Computed values

compound  symmetry  system  method  remark  surface formation energy [J/m2]
Y2PdCuAl4  Amm2  (010) surface, 10.6 Å film  r²SCAN  -  1.6
tetragonal Mg₃TaPd₄  #123  (110) face, 10.3 Å film  HSE06  doubtful: it includes the strain energy of another functional's geometry  1.4
Fe2Pd6Cu  Fmmm  (010) surface, 10.9 Å film  PET-OMat-S (machine-learned potential)  -  1.4
tetragonal YPdAuAg  #119  (100) face, 6.2 Å film  MS1  doubtful: it includes the strain energy of another functional's geometry  1.2
orthorhombic Ca₃Zn₄  #71  (010) face, 4.4 Å film  TM  doubtful: it includes the strain energy of another functional's geometry  0.9
orthorhombic Ga₃PAs₂  #36  (110) face, 11.6 Å film  r²SCAN  -  0.7
monoclinic LaPdAuSn₂  #11  (010) face, 9.2 Å film  r²SCAN+D3(BJ)-ATM  -  1.1
ZrTiGe  P-62m  (10-10) surface, 12.2 Å film  PET-MAD-S 1.6 (machine-learned potential)  -  2.1
LaY4Se5  R-3m  (11-20) surface, 4.0 Å film  HSEsol  doubtful: it includes the strain energy of another functional's geometry  1.0
TaIrSi  Pnma  (001) surface, 10.9 Å film  HSE06  doubtful: it includes the strain energy of another functional's geometry  3.3
monoclinic Ta₂SnO₆  #12  (110) face, 10.6 Å film  PBEsol  -  0.6
orthorhombic MgRh₃In₂  #65  (010) face, 6.7 Å film  PBEsol  -  1.6
Ga4AlN3P2  C2  (100) surface, 7.7 Å film  HISS  doubtful: it includes the strain energy of another functional's geometry  1.9
trigonal Mg₃IrCu₂  #164  (101̄0) face, 7.6 Å film  rev-vdW-DF2  doubtful: it includes the strain energy of another functional's geometry  1.4
tetragonal Zr₂TiSi₂  #127  (100) face, 13.6 Å film  PET-OMAD-S (machine-learned potential)  -  2.3
monoclinic Ba₂SbSnP  #11  (010) face, 6.9 Å film  r²SCAN  -  0.5